N on O's site with added F near the interface of amorphous SiO2 on amorphous InGaZnO4 (model 2), 3.5 Å into the amorphous InGaZnO4 from interface 1 by HISS (remark: one site in one model; the glass itself may hold the carrier; includes a wider rearrangement of the stack; an unsure charge correction; the same calculation in HSE06 missed its lab check) => +3/+1 trap level above the valence band edge of amorphous InGaZnO4 2.57 eV, +3/-2 trap level above the valence band edge of amorphous InGaZnO4 2.69 eV